DFT results

| crystal | case | functional | remark | total spin moment in charge state 0 [μB] | shortest interatomic distance from the H atom to a bonded neighbour, Ge, charge state 0 [Å] | IAO atomic charge of H for the defect in charge state 0 [e] | largest Hirshfeld atomic magnetic moment, on Ge, in charge state 0 [μB] |
|---|---|---|---|---|---|---|---|
| H interstitial near the Ge(001) interface with Al2O3 | 2.2 Å into the Ge from interface 2, the lower (001) face of Ge against Al2O3, bonded to 1 O at charge +1, bonded to 1 Ge at charge -1 | DFT-HSE06 | one site in one model | 1 | 1.731 | -0.05 | 0.23 |